Within r2SCAN+rVV10, Ga2 La1 P3 (Amm2) (without spin polarization) is found to have a volume of 23 Å³/atom.